CdTe (cadmium(II) telluride) (space group Cm) by WC -> calculated VBM–CBM gap 0.73 eV; vs lab value: CdTe (F-43m): band gap 1.45 eV (bulk)
ZrNbMo (space group P3m1) by optPBE-vdW -> calculated VBM–CBM gap 0.00 eV
HfZr3Se6Te2 (space group P3m1), biaxial ε∥ = -1.5%, (0001) plane by HSE06+D3(BJ) -> calculated VBM–CBM gap 0.00 eV
GaAl2BP4 (space group Pmm2), under an applied pressure of 1.5 GPa by PBEsol+D3(BJ) -> calculated VBM–CBM gap 0.67 eV
Co3PtSi8 (space group Pm-3m) by PBEsol+DMFT -> calculated VBM–CBM gap 0.00 eV
Ba6In2ON (space group Fm-3m) by HSE -> calculated VBM–CBM gap 0.00 eV
tetragonal scheelite bismuth vanadium tetraoxide (space group I4_1/a), biaxial ε∥ = +1.5%, (110) plane by HSE -> calculated VBM–CBM gap 3.39 eV
NbTi2InB (space group P4/mmm) by HISS -> calculated VBM–CBM gap 0.00 eV
AlCu (space group P6/mmm), uniaxial [1-100] strain of +2.4%, laterally clamped by GGA-PBEsol -> calculated VBM–CBM gap 0.00 eV; vs lab value: unstrained AlCu (C2/m): band gap 0 eV (metallic, no gap)
BaMgCu2 (space group R-3m), on the lattice of BaMgAu2 by BEEF-vdW -> calculated VBM–CBM gap 0.00 eV
tetragonal cesium strontium chloride by LDA -> calculated VBM–CBM gap 5.08 eV
Ag8SF6 (space group R-3), (10-10) in-plane biaxial strain of +1.5%, no out-of-plane cell relaxation by GGA-PBEsol (remark: doubtful: the gap is so narrow that the bands may be crossed or inverted) -> calculated VBM–CBM gap 0.05 eV